Computed values

3C-gallium monophosphide, germanium substitutional on phosphorus, charge -1, atom: P with 4 Ga at 2.34 to 2.37 Å, 3.9 Å from the defect
functional: PBEsol ΔSCF on r2SCAN geometries
remark: such values missed their lab check, which had only other elements; one k-point can split like atoms by about 0.3 eV
P 2p core-level shift (CLS) referenced to the ideal bulk crystal: -0.32 eV

ZB indium monophosphide, sodium substitutional on indium, charge -2, atom: P with 3 In at 2.50 Å and 1 Na at 2.62 Å, 2.6 Å from the defect
functional: r2SCAN ΔSCF
remark: such values missed their lab check, which had only other elements; one k-point can split like atoms by about 0.3 eV
P 2p core-level shift (CLS) referenced to the ideal bulk crystal: -1.17 eV
initial-state component of the phosphorus 2p XPS chemical shift, referenced to the defect-free host: -1.26 eV
final-state relaxation contribution to the P 2p BE shift from the perfect-lattice value: 0.09 eV